* B19 AuCd (space group Pmma): r2SCAN + Boltzmann transport (remark: this method missed its lab check) phonon-limited resistivity at 373 K (along a) 8.67 μΩ cm, phonon-limited resistivity at 373 K (along b) 10.5 μΩ cm, phonon-limited resistivity at 373 K (along c) 10.3 μΩ cm, phonon-limited resistivity at 373 K (averaged over directions) 9.75 μΩ cm
* cubic gallium arsenide, Ir atom occupying a Ga lattice site: DD-RSH-CAM distance from the Ir atom to its nearest neighbour, As (charge -1) 2.36 Å, displacement of the Ir atom from the lattice site (charge -1) 0.19 Å, distance from the Ir atom to its nearest neighbour, As (charge -2) 2.35 Å, displacement of the Ir atom from the lattice site (charge -2) 0.24 Å